Crystal	Symmetry	Functional	Calculated density [g cm⁻³]	Formation energy ΔE_cp relative to the most competing phases [meV/atom]	E_coh per atom [eV/atom]	N(E_F) [per eV per atom]
V3W5Cu2	R-3m	DFT-r2SCAN	13.67	224	6.02	0.63